{"formula": "ScNb2O6", "sg": "P2_1", "case": "-1% uniaxial strain along [100]", "xc": "DFT (r2SCAN)", "longest distance from Nb to its first shell of neighbours [Å]": 2.088, "mean transverse strain [%]": 0.398}
{"formula": "Nb3Ru", "sg": "Cmcm", "case": "+2% biaxial strain in the (001) plane", "xc": "DFT (r2SCAN)", "longest distance from Nb to its first shell of neighbours [Å]": 2.853, "strain normal to the (001) plane [%]": -2.028}
{"formula": "TaNb11", "sg": "Immm", "xc": "DFT (r2SCAN)", "longest distance from Nb to its first shell of neighbours [Å]": 2.896}
{"formula": "TiNbSi4", "sg": "F222", "case": "-2.4% uniaxial strain along [010]", "xc": "DFT (r2SCAN)", "longest distance from Nb to its first shell of neighbours [Å]": 2.753, "mean transverse strain [%]": 0.207}
{"formula": "Nb5Ni", "sg": "Cmmm", "xc": "DFT (r2SCAN)", "longest distance from Nb to its first shell of neighbours [Å]": 3.299}
{"formula": "Nb3TaVN5", "sg": "Cm", "case": "+1% biaxial strain in the (001) plane", "xc": "DFT (r2SCAN)", "longest distance from Nb to its first shell of neighbours [Å]": 2.244, "strain normal to the (001) plane [%]": -0.576}
{"formula": "Nb3Ru5Ni4", "sg": "Pmmm", "case": "-1% biaxial strain in the (100) plane", "xc": "DFT (r2SCAN)", "longest distance from Nb to its first shell of neighbours [Å]": 2.698, "strain normal to the (100) plane [%]": 1.028}
{"formula": "Ta3NbO6", "sg": "P-1", "case": "+2.4% uniaxial strain along [100]", "xc": "DFT (r2SCAN)", "longest distance from Nb to its first shell of neighbours [Å]": 2.289, "mean transverse strain [%]": -0.555}
{"formula": "NbOBrI2", "sg": "C2/m", "case": "+0.5% biaxial strain in the (010) plane", "xc": "r2SCAN+D3(BJ)", "longest distance from Nb to its first shell of neighbours [Å]": 1.928, "strain normal to the (010) plane [%]": -0.029}
{"formula": "PdNb2Se6", "sg": "C2/m", "case": "+1.5% biaxial strain in the (100) plane", "xc": "r2SCAN+D3(BJ)", "longest distance from Nb to its first shell of neighbours [Å]": 2.639, "strain normal to the (100) plane [%]": -1.302}
{"formula": "NbMoW5", "sg": "Cm", "case": "-1.5% biaxial strain in the (001) plane", "xc": "DFT (r2SCAN)", "longest distance from Nb to its first shell of neighbours [Å]": 2.823, "strain normal to the (001) plane [%]": 1.520}
{"formula": "Y3NbO7", "sg": "Cmcm", "case": "+2.4% biaxial strain in the (001) plane", "xc": "hybrid DFT (HSE06)", "longest distance from Nb to its first shell of neighbours [Å]": 1.987, "strain normal to the (001) plane [%]": -1.361}
{"formula": "N-Nb2O5", "sg": "C2/m", "case": "-1.5% biaxial strain in the (100) plane", "xc": "hybrid DFT (HSE06)", "remark": "doubtful: the result may have an error that comes from the set-up or the analysis", "longest distance from Nb to its first shell of neighbours [Å]": 2.343}
{"formula": "NbRu4Al3", "sg": "Cmmm", "xc": "DFT (r2SCAN)", "longest distance from Nb to its first shell of neighbours [Å]": 3.060}
{"formula": "Nb4Co3Ni3Cu2", "sg": "Pm", "case": "+0.8% biaxial strain in the (001) plane", "xc": "DFT (r2SCAN)", "longest distance from Nb to its first shell of neighbours [Å]": 2.995, "strain normal to the (001) plane [%]": -0.616}
{"formula": "Nb6Cr", "sg": "C2/m", "case": "+3% biaxial strain in the (010) plane", "xc": "DFT (r2SCAN)", "longest distance from Nb to its first shell of neighbours [Å]": 3.518, "strain normal to the (010) plane [%]": -3.285}
{"formula": "BaSrNb4O12", "sg": "P2/m", "case": "+2.4% biaxial strain in the (100) plane", "xc": "DFT (r2SCAN)", "longest distance from Nb to its first shell of neighbours [Å]": 2.216, "strain normal to the (100) plane [%]": -2.615}
{"formula": "Nb2TiN3", "sg": "Immm", "case": "-1.5% biaxial strain in the (100) plane", "xc": "DFT (r2SCAN)", "longest distance from Nb to its first shell of neighbours [Å]": 2.226, "strain normal to the (100) plane [%]": 1.264}
{"formula": "Nb3B4", "sg": "Immm", "case": "+1.6% biaxial strain in the (010) plane", "xc": "DFT (r2SCAN)", "longest distance from Nb to its first shell of neighbours [Å]": 2.626, "strain normal to the (010) plane [%]": -1.010}
{"formula": "Nb3VO10", "sg": "P1", "case": "+1.6% biaxial strain in the (001) plane", "xc": "DFT (r2SCAN)", "longest distance from Nb to its first shell of neighbours [Å]": 2.359, "strain normal to the (001) plane [%]": -0.933}
{"formula": "NbP2", "sg": "C2/m", "case": "-1% biaxial strain in the (010) plane", "xc": "DFT (r2SCAN)", "longest distance from Nb to its first shell of neighbours [Å]": 3.313, "strain normal to the (010) plane [%]": 0.621}
{"formula": "Nb2Co2GeSi", "sg": "Pmc2_1", "xc": "DFT (r2SCAN)", "longest distance from Nb to its first shell of neighbours [Å]": 2.947}